DFT results

Within r²SCAN+rVV10, the band of the antisymmetric Si-O stretch of O bonded to two Si (one mode per cell) at the reacting site before the step O-SiMe3* + AlMe2(OiPr) → O-AlMe(OiPr)* + SiMe4 (earlier: SiMe3(NMe2) binds at O-H and loses NMe2 as HNMe2) on α-cristobalite SiO2(101) with 4.9 single silanols per nm² (1.6 nm² cell) (remark: such values missed their lab check in r2SCAN+rVV10) is found to have a harmonic wavenumber of 1085 cm-1 and a harmonic wavenumber with D in place of H of 1085 cm-1.